- amorphous indium zinc oxide with an atomic In:Zn ratio of 1:2, O atom (neighbours Zn at 1.90 Å (which has 4 O), Zn at 1.91 Å (4 O), Zn at 1.92 Å (4 O); 2.16 Å from the defect) at an O vacancy (charge 0; the missing O was bonded to 2 In and 2 Zn; nearest metals Zn at 2.1 Å, Zn at 2.2 Å, In at 2.3 Å, In at 2.6 Å and Zn at 3.3 Å): LAK ΔSCF on r2SCAN geometries (remark: not checked against measurements; a learned potential made the glass) core-level O 1s binding-energy shift (relative to its element's mean in the defect-free film) -0.54 eV
- GaN/SiO2 heterostructure formed on the polar surfaces of GaN, O atom (bonded to 1 Si at 1.54 Å and 1 Ga at 1.85 Å with an angle of 155°; 2.6 Å from the defect's centre; 1.0 Å into the amorphous SiO2 from the interface at the Ga face (0001) of GaN) at an O vacancy (charge +2; 0.7 Å into the amorphous SiO2 from the interface at the Ga face (0001) of GaN) in a stack: PBEsol ΔSCF on HSE06 geometries (remark: atoms' shifts narrowly missed their lab check; one small model of the interface) core-level O 1s binding-energy shift (relative to the same atom without the defect) 2.17 eV, initial-state part of the O 1s shift (relative to the same atom without the defect) 2.11 eV, final-state (screening) part of the O 1s shift (relative to the same atom without the defect) 0.06 eV
- hydroxylated (0001) surface of hexagonal La2O3 with 10.0 OH groups per nm², surface O atom (bonded to 2 La, and to Hf of the adsorbate; accepting an H bond from O; 0.1 Å above the adsorbate-free surface's top heavy atom) beside the adsorbed product of the step O-H* + O-Hf(C5H5)(NMe2)2* → (O)2Hf(C5H5)(NMe2)* + HNMe2 (earlier: HfCp(NMe2)3 binds at O-H and loses NMe2 as HNMe2), θ = 0.83 nm⁻²: r2SCAN ΔSCF on r2SCAN+rVV10 geometries (remark: its lab check passed, but had no case like this; one of several forms of this termination; the surface is metastable, as it has a lower form; the substrate's O line converged slowly; the product may have lower forms; a little less sure, as it converged slowly) core-level O 1s binding-energy shift (relative to the substrate's own line) 1.02 eV, final-state (screening) part of the O 1s shift (relative to the substrate's own line) 0.31 eV
- a-InGaZnO4 (cooling rate 3 K/ps), O atom (neighbours Ga at 1.83 Å (which has 4 O), Ga at 1.84 Å (4 O), In at 2.33 Å (4 O); 3.62 Å from the defect) at an O vacancy (charge 0; the missing O was bonded to 1 In, 1 Ga and 1 Zn; nearest metals Zn at 1.5 Å, In at 1.6 Å, Ga at 2.6 Å, Ga at 3.3 Å and In at 3.7 Å): HSE06 ΔSCF on r2SCAN geometries (remark: not checked against measurements; a learned potential made the glass) core-level O 1s binding-energy shift (relative to its element's mean in the defect-free film) 0.16 eV
- amorphous In-Ga-Zn oxide (In:Ga:Zn = 3:1:1), O atom (neighbours Ga at 1.89 Å (which has 4 O), Zn at 2.08 Å (4 O), In at 2.15 Å (5 O), In at 2.18 Å (6 O); 2.64 Å from the defect) at an O vacancy holding one H (charge +1; as H on metal; the missing O was bonded to 2 In and 2 Zn; nearest metals Zn at 1.7 Å, Zn at 1.8 Å, In at 2.5 Å, In at 2.7 Å and Zn at 3.6 Å): r2SCAN ΔSCF (remark: not checked against measurements; a learned potential made the glass; without the cell's charged background, about 0.2 eV higher per unit of positive charge) core-level O 1s binding-energy shift (relative to its element's mean in the defect-free film) 0.66 eV
- Al2O3 on 4H-SiC(0001), O atom (bonded to 4 Al at 1.77 to 2.14 Å; 2.0 Å from the defect's centre; 2.6 Å into the amorphous Al2O3 from the interface at the C face (000-1) of 4H-SiC) at an O vacancy (charge 0; 2.1 Å into the amorphous Al2O3 from the interface at the C face (000-1) of 4H-SiC) in a stack: PBEsol ΔSCF on HSE06 geometries (remark: atoms' shifts narrowly missed their lab check; one small model of the interface) core-level O 1s binding-energy shift (relative to the mean line inside the amorphous Al2O3 without the defect) 0.04 eV, initial-state part of the O 1s shift (relative to the mean line inside the amorphous Al2O3 without the defect) 0.52 eV, final-state (screening) part of the O 1s shift (relative to the mean line inside the amorphous Al2O3 without the defect) -0.48 eV
- amorphous In-Zn oxide (In:Zn = 2:1), O atom (neighbours In at 2.09 Å (which has 5 O), In at 2.15 Å (6 O), In at 2.18 Å (5 O), In at 2.31 Å (6 O); 2.48 Å from the defect) at an O vacancy (charge +2; the missing O was bonded to 4 In; nearest metals In at 2.1 Å, In at 2.3 Å, In at 2.5 Å, In at 2.6 Å and In at 3.3 Å): HSE06 ΔSCF on r2SCAN geometries (remark: not checked against measurements; a learned potential made the glass; without the cell's charged background, about 0.2 eV higher per unit of positive charge) core-level O 1s binding-energy shift (relative to its element's mean in the defect-free film) 0.15 eV
- amorphous Al2O3 film on amorphous InGa3Zn2O8, O atom (bonded to 1 Ga at 1.74 Å and 1 Zn at 1.81 Å with an angle of 123°; 4.0 Å from the defect's centre; 0.8 Å into the amorphous InGa3Zn2O8 from the interface) at N on O's site with added H (charge +6; 1.6 Å into the amorphous InGa3Zn2O8 from the interface) in a stack: PBEsol ΔSCF on HSE06 geometries (remark: atoms' shifts narrowly missed their lab check; one small model of the interface; includes a wider rearrangement of the stack; an unsure alignment) core-level O 1s binding-energy shift (relative to the mean line inside the amorphous InGa3Zn2O8 without the defect) -0.08 eV, initial-state part of the O 1s shift (relative to the mean line inside the amorphous InGa3Zn2O8 without the defect) -0.25 eV, final-state (screening) part of the O 1s shift (relative to the mean line inside the amorphous InGa3Zn2O8 without the defect) 0.17 eV
- Si(001)–Si4O5N2 interface, O atom (bonded to 3 Si at 1.73 to 1.80 Å; 0.2 Å from the defect's centre; 2.0 Å into the amorphous Si4O5N2 from the interface) at an N vacancy (charge +1; 1.9 Å into the amorphous Si4O5N2 from the interface) in a stack: HSE06 ΔSCF (remark: atoms' shifts narrowly missed their lab check; one small model of the interface; atoms move off their sites) core-level O 1s binding-energy shift (relative to the same atom without the defect) 1.99 eV
- α-cristobalite SiO2(101) with 4.9 single silanols per nm², O atom (in Cl2H2O2W; bonded to H and W; accepting an H bond from O; one of 2 alike) of the adsorbed product of the step O-WCl3(OH)* + H2O → O-WCl2(OH)2* + HCl (earlier: WCl5 binds at O-H and loses Cl as HCl, then H2O replaces the grafted group's Cl with OH, releasing HCl), coverage 0.61 per nm²: PBEsol ΔSCF on r2SCAN+rVV10 geometries (remark: not checked against measurements; the product may have lower forms) core-level O 1s binding-energy shift (relative to O bonded to 2 H in gaseous H2O) -2.03 eV
- orthorhombic Hf0.5Zr0.5O2 between TiN(111) electrodes with 5.6 more O per nm², O atom (bonded to 2 Hf at 2.05 to 2.30 Å and 2 Zr at 2.10 to 2.46 Å; 2.5 Å from the defect's centre; 4.1 Å into the orthorhombic Hf0.5Zr0.5O2 from the electrode's outer plane that the polarization points away from) at an O vacancy (4.0 Å into the orthorhombic Hf0.5Zr0.5O2 from the electrode's outer plane that the polarization points away from) in a stack: r2SCAN ΔSCF (remark: atoms' shifts narrowly missed their lab check; one small model of the interface; the oxide has a head-to-head domain wall) core-level O 1s binding-energy shift (relative to the same atom without the defect) -0.05 eV
- SiO2 on 4H-SiC(1-100), O atom (bonded to 2 Si at 1.61 to 1.62 Å with an angle of 146°; 5.2 Å from the defect's centre; 6.0 Å into the amorphous SiO2 from the other interface) at an O vacancy (charge 0; 4.6 Å into the amorphous SiO2 from the interface) in a stack: r2SCAN ΔSCF on HSE06 geometries (remark: atoms' shifts narrowly missed their lab check; one small model of the interface) core-level O 1s binding-energy shift (relative to the same atom without the defect) -0.01 eV
- amorphous Al2O3 on amorphous InGaZn4O7, O atom (bonded to 1 Al at 1.72 Å and 2 Zn at 1.89 to 1.90 Å; bonded to the added Zn; 0.3 Å into the amorphous InGaZn4O7 from the interface) at Zn on Al's site (charge -1; 0.2 Å into the amorphous InGaZn4O7 from the interface) in a stack: HSE06 ΔSCF (remark: atoms' shifts narrowly missed their lab check; one small model of the interface) core-level O 1s binding-energy shift (relative to the mean line inside the amorphous InGaZn4O7 without the defect) -0.66 eV
- amorphous gallium zinc oxide with an atomic Ga:Zn ratio of 1:1, O atom (neighbours Ga at 1.83 Å (which has 4 O), Zn at 1.92 Å (3 O), Zn at 1.92 Å (4 O); 2.86 Å from the defect) at an O vacancy (charge 0; the missing O was bonded to 1 Ga and 2 Zn; nearest metals Ga at 1.5 Å, Zn at 1.6 Å, Zn at 1.7 Å, Zn at 3.5 Å and Zn at 3.6 Å): LAK ΔSCF on r2SCAN geometries (remark: not checked against measurements; a learned potential made the glass) core-level O 1s binding-energy shift (relative to its element's mean in the defect-free film) -0.32 eV
- amorphous indium gallium oxide with an atomic In:Ga ratio of 3:1, O atom (of a hydroxyl; neighbours In at 2.24 Å (which has 6 O), In at 2.40 Å (6 O), In at 2.47 Å (6 O); H at 0.977 Å; 0.98 Å from the defect) at interstitial H (charge +1; as a hydroxyl; nearest metals In at 2.4 Å, In at 2.6 Å, In at 2.6 Å, In at 2.8 Å and In at 2.9 Å): LAK ΔSCF on r2SCAN geometries (remark: a learned potential made the glass; without the cell's charged background, about 0.2 eV higher per unit of positive charge) core-level O 1s binding-energy shift (relative to its element's mean in the defect-free film) 1.47 eV
- amorphous oxide with a metal composition of In:Ga:Zn = 2:1:1, O atom (of a hydroxyl; neighbours In at 2.12 Å (which has 6 O), In at 2.12 Å (6 O); H at 0.966 Å; 0.97 Å from the defect) at interstitial H (charge +1; as a hydroxyl; nearest metals In at 2.5 Å, In at 2.5 Å, Ga at 2.5 Å, Ga at 2.5 Å and In at 2.9 Å): HSE06 ΔSCF on r2SCAN geometries (remark: a learned potential made the glass; without the cell's charged background, about 0.2 eV higher per unit of positive charge) core-level O 1s binding-energy shift (relative to its element's mean in the defect-free film) 1.70 eV
- bare anatase TiO2(101), O atom (bonded to H and C; donating an H bond to O) of intact adsorbed hexafluoroacetylacetone (enol), coverage 0.86 per nm²: PBEsol ΔSCF on r2SCAN+rVV10 geometries (remark: not checked against measurements; at best metastable, as a reacted form is lower) core-level O 1s binding-energy shift (relative to O bonded to H and C in gaseous Hhfac) -2.14 eV
- amorphous indium gallium oxide with an atomic In:Ga ratio of 1:1, O atom (neighbours Ga at 1.85 Å (which has 4 O), In at 2.10 Å (5 O), In at 2.18 Å (6 O); 3.98 Å from the defect) at an O vacancy (charge +2; the missing O was bonded to 3 Ga; nearest metals Ga at 2.0 Å, Ga at 2.2 Å, Ga at 2.3 Å, Ga at 3.2 Å and In at 3.5 Å): LAK ΔSCF on r2SCAN geometries (remark: not checked against measurements; a learned potential made the glass; without the cell's charged background, about 0.2 eV higher per unit of positive charge) core-level O 1s binding-energy shift (relative to its element's mean in the defect-free film) -0.15 eV
- glassy Ga2O3, O atom (neighbours Ga at 1.83 Å (which has 4 O), Ga at 1.89 Å (5 O), Ga at 2.14 Å (5 O); 1.59 Å from the defect) at an O vacancy (charge +2; the missing O was bonded to 3 Ga; nearest metals Ga at 1.4 Å, Ga at 2.0 Å, Ga at 2.3 Å, Ga at 2.7 Å and Ga at 3.3 Å): r2SCAN ΔSCF (remark: not checked against measurements; a learned potential made the glass; without the cell's charged background, about 0.2 eV higher per unit of positive charge) core-level O 1s binding-energy shift (relative to its element's mean in the defect-free film) -0.68 eV
- amorphous HfO2 film on amorphous InGaZn4O7, O atom (bonded to 3 Hf at 1.96 to 2.17 Å; 3.1 Å from the defect's centre; 5.8 Å into the amorphous HfO2 from the other interface) at an O vacancy (charge +2; 3.7 Å into the amorphous HfO2 from the interface) in a stack: r2SCAN ΔSCF on HSE06 geometries (remark: atoms' shifts narrowly missed their lab check; one small model of the interface; includes a wider rearrangement of the stack; atoms move off their sites; the defect has rebonded away from its first site) core-level O 1s binding-energy shift (relative to the same atom without the defect) 0.55 eV
- amorphous indium gallium oxide with an atomic In:Ga ratio of 1:2, O atom (of a hydroxyl; neighbours Ga at 1.86 Å (which has 5 O), In at 2.28 Å (5 O); H at 0.973 Å; 0.97 Å from the defect) at interstitial H (charge +1; as a hydroxyl; nearest metals Ga at 2.5 Å, In at 2.9 Å, In at 2.9 Å, Ga at 3.0 Å and Ga at 3.2 Å): HSE06 ΔSCF on r2SCAN geometries (remark: a learned potential made the glass; the structure isn't a minimum in HSE06; without the cell's charged background, about 0.2 eV higher per unit of positive charge) core-level O 1s binding-energy shift (relative to its element's mean in the defect-free film) 1.41 eV
- amorphous oxide with a metal composition of In:Ga:Zn = 4:2:3, O atom (neighbours Ga at 1.83 Å (which has 4 O), Zn at 2.00 Å (4 O), In at 2.11 Å (5 O); 2.72 Å from the defect) at an O vacancy (charge 0; the missing O was bonded to 2 In and 2 Zn; nearest metals Zn at 1.8 Å, In at 1.9 Å, Zn at 2.1 Å, In at 2.4 Å and Ga at 3.4 Å): HSE06 ΔSCF on r2SCAN geometries (remark: not checked against measurements; a learned potential made the glass) core-level O 1s binding-energy shift (relative to its element's mean in the defect-free film) -0.38 eV
- bare Ir(111), O atom (in Cl2MoO; bonded to Mo, and to Ir of the surface) of the adsorbed product of the step MoO2Cl2 → MoOCl2* + O*, coverage 0.98 per nm²: PBEsol ΔSCF on r2SCAN+rVV10 geometries (remark: not checked against measurements; the product may have lower forms) core-level O 1s binding-energy shift (relative to O bonded to Mo in gaseous MoO2Cl2, after adding the adsorbate-free surface's work function) -2.29 eV
- cubic Y2O3, pair made of an Al dopant on an Y site and a Si dopant on an Y site (Al_Y–Si_Y), charge -1, on the Y site with 6 O at 2.28 Å and the Y site with 6 O at 2.25 to 2.33 Å, atom: O with 1 Al at 1.79 Å and 2 Y at 2.26 to 2.40 Å, 1.8 Å from the defect: PBEsol ΔSCF on r2SCAN geometries (remark: such values missed their lab check) core-level O 1s binding-energy shift (relative to the perfect crystal) -0.85 eV